Ba6IrSe2I3 (C2/m) | r2SCAN+rVV10 | energy above the hull (EAH): 0.0 meV per atom | cohesive energy: 4.24 eV per atom | mass per unit volume: 5.42 g/cc | formation energy E_f calculated with spin–orbit coupling (SOC): -1.663 eV per atom
Cr2Ni15Y2 (R-3m) | r²SCAN | energy above the hull (EAH): 17 meV per atom | cohesive energy: 4.64 eV per atom | density of states at the Fermi energy: 0.97 per eV per atom | bare Sommerfeld coefficient: 43.3 mJ/(mol K²) | mass per unit volume: 8.13 g/cc
CrMnRh2 (Cmmm) | r²SCAN | energy above the hull (EAH): 3 meV per atom
AlGeMn6 (P4/mmm) | r²SCAN | energy above the hull (EAH): 0.0 meV per atom | mass per unit volume: 6.81 g/cc
FeI6Np (P-31m) | r2SCAN+U+rVV10 | energy above the hull (EAH): 13 meV per atom
Y3Al2Ge2 (Immm) | r²SCAN | energy above the hull (EAH): 11 meV per atom | cohesive energy: 4.70 eV per atom | density of states at the Fermi energy: 0.39 per eV per atom | bare Sommerfeld coefficient: 6.44 mJ/(mol K²)
Cl12La7Re (R-3) | r2SCAN+rVV10 | energy above the hull (EAH): 66 meV per atom | cohesive energy: 4.92 eV per atom | mass per unit volume: 4.00 g/cc | formation energy E_f calculated with spin–orbit coupling (SOC): -2.243 eV per atom
I4Pu (P-1) | r2SCAN+rVV10 | energy above the hull (EAH): 75 meV per atom
Ce2H4Se (R-3m) | r²SCAN | energy above the hull (EAH): 0.0 meV per atom | cohesive energy: 3.93 eV per atom | mass per unit volume: 5.87 g/cc
K2NaUTe4 (P2/m) | r2SCAN+rVV10 | energy above the hull (EAH): 54 meV per atom
Ba3BiHf2O9 (P-3m1) | r²SCAN | energy above the hull (EAH): 53 meV per atom | cohesive energy: 6.16 eV per atom | formation energy E_f calculated with spin–orbit coupling (SOC): -3.012 eV per atom
In4MgPt (I4/mcm) | r²SCAN | energy above the hull (EAH): 8 meV per atom
Rb7N12Cl (R-3) | r²SCAN | energy above the hull (EAH): 46 meV per atom
K3N6NpPa2 (C2/m) | r²SCAN | energy above the hull (EAH): 27 meV per atom
BiGa6In12 (P-1) | r²SCAN | energy above the hull (EAH): 63 meV per atom
Sr5Si2As (I4/mcm) | r²SCAN | energy above the hull (EAH): 8 meV per atom | cohesive energy: 3.39 eV per atom
In24Sn5 (I-43m) | r²SCAN | energy above the hull (EAH): 65 meV per atom
Po2Sb2Se (R-3m) | r2SCAN+rVV10 | energy above the hull (EAH): 0.0 meV per atom
Na2NpSe4Sn (P2/m) | r2SCAN+rVV10 | energy above the hull (EAH): 21 meV per atom
Ga6In12Mg (R-3) | r²SCAN | energy above the hull (EAH): 91 meV per atom
Cr3Rh4Ru (I4/mmm) | r²SCAN | energy above the hull (EAH): 14 meV per atom
Rb3Bi3NpS8 (R-3m) | r2SCAN+rVV10 | energy above the hull (EAH): 2 meV per atom
AgCoF6Li (C2/c) | r2SCAN+U | energy above the hull (EAH): 18 meV per atom | mass per unit volume: 4.47 g/cc
Ho6CoTe2 (P-62m) | r2SCAN+rVV10 | energy above the hull (EAH): 11 meV per atom